Calculated properties

| Formula | Space group | Case | Method | Remark | Result |
|---|---|---|---|---|---|
| Al$_4$AuCa$_2$Pt$_5$ | Cmmm, No. 65 | +1.5% uniaxial strain along [001] | CHGNet 0.3.0 (machine-learned potential) | without LO-TO splitting | top optical phonon 316 cm⁻¹ |
| body-centered cubic sulfur(VI) fluoride | - | - | LDA+SOC | - | calculated smallest direct gap 6.569 eV |
| Ga$_5$LaRh | P4/mmm, No. 123 | - | r²SCAN | - | volume 19 Å³ per atom |
| GeSe$_2$ (germanium(IV) selenide) | I4/mcm, No. 140 | on the lattice of PbSe2 | r²SCAN | - | mean distance to the nearest neighbour 2.670 Å; mean distance from the Ge site to its 8 nearest neighbours 3.199 Å |